[LAK on r²SCAN geometries] non-crystalline In-Ga oxide of metal composition In:Ga = 1:5, H atom (neighbours In at 1.89 Å (which has 4 O), In at 2.01 Å (5 O); nearest O at 2.40 and 2.51 Å) at an O vacancy holding one H (charge -1; as H on metal; the missing O was bonded to 1 In and 2 Ga; nearest metals Ga at 1.6 Å, In at 1.7 Å, Ga at 2.2 Å, Ga at 3.3 Å and In at 3.4 Å) (remark: such values missed their lab check, which had only other elements; a learned potential made the glass; metals trap two of the electrons, and in HSE06 such forms are almost never as stable as charge +1; includes a lasting rearrangement of the glass): ²H quadrupole coupling constant C_Q = 0.038 MHz, asymmetry parameter of the nuclear quadrupole interaction = 0.80
[r2SCAN] non-crystalline In-Zn oxide of metal composition In:Zn = 1:5, H atom (neighbours Zn at 1.73 Å (which has 3 O), In at 1.82 Å (4 O), Zn at 2.16 Å (3 O); nearest O at 2.50 and 2.67 Å) at an O vacancy holding one H (charge -1; as H on metal; the missing O was bonded to 1 In and 3 Zn; nearest metals Zn at 1.7 Å, Zn at 1.9 Å, In at 2.1 Å, Zn at 2.6 Å and Zn at 2.9 Å) (remark: such values missed their lab check, which had only other elements; a learned potential made the glass; it may ionize in a larger cell; metals trap two of the electrons, and in HSE06 such forms are almost never as stable as charge +1): ²H quadrupole coupling constant C_Q = -0.042 MHz, asymmetry parameter of the nuclear quadrupole interaction = 0.82